Computed values

Calculations on Cs2TiP4O13 (P-1, #2) with r2SCAN shifted to the HSE06 gap yield a refractive index at 589 nm in a direction 47° from the b axis of 1.64, a principal index of refraction at λ = 589 nm with vibration direction 38° from c of 1.67 and a principal refractive index at 589 nm (34° from a) of 1.71.

Calculations on LaScO2Te (Cmcm, #63) with r2SCAN shifted to the HSE06 gap yield a refractive index n along [100] at λ = 589 nm of 3.00, a nb(589 nm) of 2.61 and a c-axis refractive index at 589 nm of 2.99.

Calculations on NaNpO2(AsO4) (P-1, #2) with r2SCAN shifted to the HSE06 gap yield a principal index of refraction at λ = 589 nm with vibration direction 27° from c of 1.71, a refractive index at 589 nm in a direction 33° from the b axis of 1.75 and a refractive index at 589 nm in a direction 58° from the b axis of 1.78.

Calculations on Fe2PdI8 (C2/m, #12) with r2SCAN+U+rVV10 shifted to the HSE06 gap yield a principal index of refraction at λ = 589 nm with vibration direction 22° from c of 3.08, a nb(589 nm) of 3.12 and a principal refractive index at 589 nm (27° from a) of 3.68.

Calculations on BaBiMgF7 (P2_1/c, #14) with r2SCAN shifted to the HSE06 gap with spin–orbit coupling yield a principal refractive index at 589 nm (12° from a) of 1.63, a principal index of refraction at λ = 589 nm with vibration direction 16° from c of 1.65 and a nb(589 nm) of 1.66.

Calculations on EuHf(AsO4)2 (C2, #5) with r2SCAN shifted to the HSE06 gap yield a refractive index n along [100] at λ = 589 nm of 1.92, a nb(589 nm) of 2.03 and a c-axis refractive index at 589 nm of 2.11.

With r2SCAN shifted to the HSE06 gap, we obtain for Ac3Ta2N5S2 (I4/mmm, #139) a n⊥c (λ = 589 nm) of 3.30 and a c-axis refractive index at 589 nm of 3.01.

Calculations on C10H9N3O2 (P2_1, #4) with r2SCAN+rVV10 shifted to the HSE06 gap yield a principal refractive index at 589 nm (14° from a) of 1.65, a principal index of refraction at λ = 589 nm with vibration direction 20° from c of 1.85 and a nb(589 nm) of 1.88.

With r2SCAN+U shifted to the HSE06 gap, we obtain for Sr2FeAl3O8 (P2_1, #4) a principal index of refraction at λ = 589 nm with vibration direction 15° from c of 1.70, a nb(589 nm) of 1.71 and a principal refractive index at 589 nm (19° from a) of 1.72.

With r2SCAN+rVV10 shifted to the HSE06 gap, we obtain for C16H13ClO2 (P2_1, #4) a nb(589 nm) of 1.68, a principal index of refraction at λ = 589 nm with vibration direction 8° from c of 1.97 and a principal refractive index at 589 nm (axis close to the bc-plane normal) of 2.34.

Calculations on La2CoCrO6 (P21/c) with r2SCAN+U shifted to the HSE06 gap yield a n(589 nm, E ⊥ ab) of 2.37, a nb(589 nm) of 2.37 and a refractive index n along [100] at λ = 589 nm of 2.40.

Calculations on KTl3U2S6 (C2/m, #12) with r2SCAN+rVV10 shifted to the HSE06 gap yield a principal index of refraction at λ = 589 nm with vibration direction 10° from c of 2.57, a nb(589 nm) of 2.69 and a principal refractive index at 589 nm (25° from a) of 2.71.

Calculations on Cs3NbTe2S2 (Fmm2, #42) with r2SCAN+rVV10 shifted to the HSE06 gap yield a refractive index n along [100] at λ = 589 nm of 2.25, a nb(589 nm) of 2.55 and a c-axis refractive index at 589 nm of 2.34.

With r2SCAN+rVV10 shifted to the HSE06 gap, we obtain for C22H26Br2N2O2 (P-1, #2) a principal index of refraction at λ = 589 nm with vibration direction 32° from c of 1.59, a principal refractive index at 589 nm (27° from a) of 1.87 and a principal index of refraction at λ = 589 nm with vibration direction 58° from c of 2.06.

Calculations on NaPbCuO4 (Imma, #74) with r2SCAN shifted to the HSE06 gap yield a refractive index n along [100] at λ = 589 nm of 2.90, a nb(589 nm) of 2.67 and a c-axis refractive index at 589 nm of 2.32.

With r2SCAN shifted to the HSE06 gap, we obtain for PbRhPuO6 (P-31c, #163) a n⊥c (λ = 589 nm) of 3.22 and a c-axis refractive index at 589 nm of 2.88.